| formula | case | functional | remark | result |
|---|---|---|---|---|
| bare Mo(110) | reaction Mo(CO)6 → Mo(CO)5* + CO* at a full inhibitor layer of octylphosphonic acid (bound by OctPO3H2 → PC8H18O3* + ½ H2; 5.9 per nm²), less one molecule per cell,, 1.54 nm² cell, gas at 10 Pa | transition-state theory on r2SCAN+rVV10 | not checked against measurements; from a constrained structure, not a true saddle; other bonds change too; the inhibitors move aside, over an unknown barrier; the reference layer relaxed to a lower form; the top may be a constrained point on the way into the layer; with estimated vibrations | Arrhenius activation energy for reaction from the adsorbed state (250 °C) 3.71 eV; log10 of the attempt frequency for reaction from the adsorbed state in s⁻¹ at 250 °C 9.0; log10 of the rate constant from the adsorbed state in s⁻¹ at 250 °C -26.8; log10 of the reactive sticking coefficient at 250 °C -38.7 |
| methylated amorphous SiO2 (a model of SiOCH), with 2.8 Si-CH3 and 1.4 OH per nm² | reaction O-H* + CCTBA → O-Co2(CO)6(C6H10·H)* (CCTBA = dicobalt hexacarbonyl tert-butylacetylene), 1.45 nm² cell, gas at 10 Pa | transition-state theory on r2SCAN+rVV10 | this method missed its lab check on sticking probabilities; a lower path may exist; one patch of a glass that a learned potential made; the slab may have a lower form; with estimated vibrations | log10 of the attempt frequency for reaction from the adsorbed state in s⁻¹ at 250 °C 11.4; log10 of the rate constant from the adsorbed state in s⁻¹ at 250 °C -8.3 |